Computed values

SnB2ZrS3O3 [P1] by DFT (r2SCAN) (remark: without LO-TO splitting) → highest optical phonon frequency at Γ 1306 cm^-1
KC2O2 [C2/m] by TASK → calculated smallest direct gap 3.401 eV
Pt2K4SeS3 [C2] by DFT (r2SCAN) → static dielectric constant κ 9
AgNCO [P21/m], +2% biaxial strain in the (001) plane by r2SCAN+D3(BJ) → lowest zone-centre optic mode frequency (negative when imaginary) 34.01 cm^-1
NiCoScB2 [I-4m2] by r2SCAN+rVV10 → density of states within about 0.2 eV of the Fermi energy 0.363 states/eV per atom, free-carrier plasma energy averaged over all directions 5.300 eV, free-carrier plasma energy in the ab plane 4.560 eV, intraband plasma frequency ωp (E ∥ c) 6.534 eV, ⟨ρλ⟩ (orientational average) 10.05 10⁻¹⁶ Ω m², bulk resistivity × MFP, basal plane 13.16 10⁻¹⁶ Ω m²
LiInRuH6 [P312] by DFT (PBEsol) (remark: without LO-TO splitting) → highest optical phonon frequency at Γ 1953 cm^-1
InBSb2 [P-4m2], +1.6% [001] uniaxial strain, lateral dimensions fixed by TM → calculated E_gap 0.0 eV
ZrSH2 [R3m] by DFT (r2SCAN) → volume 11 Å3/atom
PtPdH6 [R-3] by PBEsol+DMFT → maximum long-time d-shell magnetic moment in the paramagnetic phase 0.024 μB, maximum equal-time d-shell moment 0.812 μB, quasiparticle mass enhancement 1.022
PtCuRu2O8 [Immm], biaxially strained by -1.5% in the (100) plane by hybrid DFT (HSE06) (remark: without LO-TO splitting) → highest optical phonon frequency at Γ 855 cm^-1
NiPdFe [I4mm] by DFT (r2SCAN) → C12 107.6 GPa, C13 166.1 GPa, C33 243.8 GPa, C44 100.2 GPa, max. atomic spin moment ms 3.182 μB, isotropic Poisson ratio (VRH) 0.341
Sc3GaN [Pm-3m] by vdW-DF2 → formation energy per atom -1.1 eV/atom